First-principles data

formula; system; theory; remark; result
gaseous PF2Br; name: bromodifluorophosphine; ωB97M-V//ωB97X-D3(BJ); -; "proportion of Br 4p character in the vertically ionised molecular orbital 51 %; proportion of P 3p character in the vertically ionised molecular orbital 20 %; proportion of P 3s character in the vertically ionised molecular orbital 16 %; proportion of F 2p character in the vertically ionised molecular orbital 10 %; r.m.s. radius of the orbital that loses an electron on vertical ionisation 1.8 Å"
hydroxylated monoclinic HfO2(-111), with 2.3 terminal OH and 2.3 bridging OH per nm²; "N atom (in C6H17HfN2O; bonded to 2 C and Hf) of the adsorbed product of the step O-Hf(NEtMe)3* + H2O → O-Hf(NEtMe)2(OH)* + HNEtMe (earlier: Hf(NEtMe)4 binds at O-H and loses NEtMe as HNEtMe), coverage 0.76 per nm²"; r2SCAN+rVV10; the product may have lower forms; "shortest N–C bond 1.45 Å; largest bonded N–C distance 1.46 Å; nitrogen–hafnium bond length 2.05 Å; height h above the top non-H atom of the adsorbate-free slab 2.8 Å"
bare TiN(100) slab; "reaction Mo(MeCp)(CO)2(NO) → O* + C8H7MoNO2* (Mo(MeCp)(CO)2(NO) = dicarbonyl(methylcyclopentadienyl)(nitrosyl)molybdenum) at a full inhibitor layer of bis(dimethylamino)dimethylsilane (bound by SiMe2(NMe2)2 → SiC4H12N* + C2H6N*; 1.1 per nm²), less one molecule per cell,, A = 1.78 nm² per cell"; r2SCAN+rVV10; "not checked against measurements; its electronic state is in doubt"; reaction energy before product desorption, relative to the separated reactants -3.56 eV
a-Si3N4 with an areal density of 4.3 per nm² for NH2 and 4.3 per nm² for NH; "reaction N-H* + Ru(tmm)(CO)3 → N-Ru(CO)3(tmm·H)* (Ru(tmm)(CO)3 = tricarbonyl(trimethylenemethane)ruthenium) at a full inhibitor layer of CF3COOH (bound by CF3COOH + NH2* → C2O2F3* + NH3; 3.4 per nm²), less one molecule per cell,, A = 1.16 nm² per cell"; rev-vdW-DF2//r2SCAN+rVV10; "not checked against measurements; from a constrained structure, not a true saddle; its edge-sharing tetrahedra may be unusually reactive; one patch of a glass that a learned potential made; the slab has a lower form; the true top may be higher"; "transition-state energy relative to the separated reactants 0.63 eV; activation barrier relative to the adsorbed state 1.23 eV; ΔETS, inhibited minus uninhibited surface, each at its best site 0.24 eV"
dissociative electron attachment to gas-phase PtCl2(CO)2 yielding Cl⁻ and PtCl(CO)2; -; r2SCAN-D4//ωB97X-D3(BJ); not checked against measurements; thermochemical threshold at 0 K -0.20 eV
amorphous Al2O3 with 7.2 F atoms/nm²; "surface Al atom (bonded to F and 3 O; 1.6 Å below the adsorbate-free surface's top heavy atom) beside intact adsorbed aniline, at a coverage of 0.90/nm²"; PBEsol ΔSCF on r2SCAN+rVV10 geometries; "its lab check passed, but had no case like this; one small patch, and a learned potential made the glass; the surface is metastable, as it has a lower form; a bond of the surface opens"; binding energy offset of the aluminum 2p3/2 photoemission peak from the substrate's own peak -0.06 eV
the gas-phase dissociation ZnH(OiPr) → ZnH + OiPr; -; B2GP-PLYP-D3(BJ)//ωB97X-D3(BJ); not checked against measurements; 0 K bond dissociation energy 3.86 eV
Mo ad-cluster of 4 atoms on Rh(111); most stable horizontal arrangement; GGA-PBEsol; -; "d_min(Mo-Mo) in the cluster 2.45 Å; minimum distance to surface Rh atoms 2.48 Å; sum of the Bader charges of the cluster atoms 1.54 e; cluster net spin magnetic moment from Hirshfeld analysis 0.0 μB; energy to detach the cluster from the support with its shape held frozen (positive if bound) 13.80 eV"
a-InGaZnO (In:Ga:Zn = 2:1:2); In atom (bonded to 5 O at 2.08 to 2.22 Å), melt-quench model no. 1, without defects; r²SCAN; "such values missed their lab check, which had only other elements; a learned potential made the glass"; "C_Q(¹¹⁵In) 352 MHz; EFG asymmetry parameter η 0.59"
defect of charge +2 consisting of holes self-trapped as a peroxide in non-crystalline InGaZnO4; on atoms within a few Å of an O site at the top of the valence band, originally bonded to Zn at 1.95 Å, Ga at 1.95 Å, Zn at 2.00 Å, In at 2.17 Å; HSE06; "a learned potential made the glass; not checked against measurements, and a related check on crystals missed; one site in one model"; "(0/2+) thermodynamic transition level below the conduction band edge 1.85 eV; (0/2+) thermodynamic transition level above the valence band edge 0.51 eV"
F interstitial in amorphous In-Ga-Zn-O (In:Ga:Zn = 2:3:1); site of a twofold-coordinated fluoride anion at charge -1, F–Zn and F–In distances of 1.99 and 2.22 Å respectively, Fermi energy at the conduction band edge, with respect to ½F2; HSE06; "a learned potential made the glass; not checked against measurements; one site in one model"; formation energy of the defect in the -1 charge state -3.07 eV
thermal ALD of Mo3Si on Si-terminated Mo3Si(110) from MoO2Cl2, then Si2H6; doses: 10 Pa for 2 s then 100 Pa for 10 s, with 5 s purges; a mean-field microkinetic model on r2SCAN+rVV10//rev-vdW-DF2 (worse than guessing on published processes); "this model missed its lab check; some by-products' volatility is assumed; saturation is unsure, as dense layers rebuild the surface; no growth of Mo3Si, with solid SiO2 favoured; that may be false, as this functional puts deposition too far uphill"; "net Mo gain per ALD cycle at a substrate temperature of 300 °C 0.00 atoms/nm²; net Si gain per ALD cycle at a substrate temperature of 300 °C 0.00 atoms/nm²; net Mo gain per ALD cycle at a substrate temperature of 400 °C 0.00 atoms/nm²; net Si gain per ALD cycle at a substrate temperature of 400 °C 0.00 atoms/nm²"